Calculated properties

the gas-phase dissociative ionization e⁻ + ZrMeCl3 → ZrCl3 + CH3⁺ + 2 e⁻ by B2GP-PLYP-D3(BJ)//ωB97X-D3(BJ) (remark: not checked against measurements) -> thermochemical threshold E$_{th}$(0 K) 12.77 eV
the gas-phase dissociative electron attachment e⁻ + InMe2(OiPr) → InMe(OiPr) + CH3⁻ by r2SCAN-D4//ωB97X-D3(BJ) (remark: not checked against measurements) -> thermochemical threshold E$_{th}$(0 K) 2.45 eV
the gas-phase ion-pair formation e⁻ + AlMe2(NH2) → AlMe2⁺ + NH2⁻ + e⁻ by CCSD(T)//ωB97X-D3(BJ) (remark: not checked against measurements) -> thermochemical threshold E$_{th}$(0 K) 10.16 eV
gas-phase dissociative electron attachment e⁻ + GeH2(NCMe) → GeH(NCMe)⁻ (as loosely held pieces) + H, NCMe: acetonitrile by CCSD(T)//ωB97X-D3(BJ) (remark: not checked against measurements) -> thermochemical threshold E$_{th}$(0 K) 1.95 eV
gas-phase dissociative electron attachment e⁻ + EtSH → CH3CHSH⁻ + H, parent molecule: ethanethiol by CCSD(T)//ωB97X-D3(BJ) (remark: not checked against measurements) -> thermochemical threshold E$_{th}$(0 K) 3.45 eV
dissociative electron attachment to gas-phase AcOH forming OH⁻ and CH$_{3}$CO, parent molecule: acetic acid by r2SCAN-D4//ωB97X-D3(BJ) (remark: not checked against measurements) -> thermochemical threshold E$_{th}$(0 K) 2.91 eV
gas-phase DEA reaction Ta(SiH$_{3}$)F$_{4}$ + e⁻ → Ta(SiH$_{3}$)F$_{3}$ + F⁻ by ωB97M-V//ωB97X-D3(BJ) (remark: not checked against measurements) -> thermochemical threshold E$_{th}$(0 K) 2.61 eV
the gas-phase ion-pair formation e⁻ + GeMe(vinyl) → Ge(vinyl)⁺ + CH3⁻ + e⁻ by PBE0-D3(BJ)//ωB97X-D3(BJ) (remark: not checked against measurements) -> thermochemical threshold E$_{th}$(0 K) 9.64 eV